Computed values

At the r2SCAN level, glaserite K3NaS2O8 shows a net moment of 0.0 μB per atom.
According to r2SCAN, Pt3Te2 (space group R32) has a net moment of 0.0 μB per atom.
At the r2SCAN level, Lu2BaO4 (space group Pnma) shows a net moment of 0.0 μB per atom.
At the r2SCAN level, Zn2CuMg3As4 (space group Pm) shows a net moment of 0.0 μB per atom.
At the r2SCAN level, Mo3Ta5HfLa (space group P4/nmm) shows a net moment of 0.0 μB per atom.
According to r2SCAN, AuPtNb (space group P4mm) has a net moment of 0.0 μB per atom.
According to r2SCAN+rVV10, MgK4Cl6 (space group R-3c) has a net moment of 0.0 μB per atom.
According to r2SCAN, Rb2BeO2 (space group P21/c) has a net moment of 0.0 μB per atom.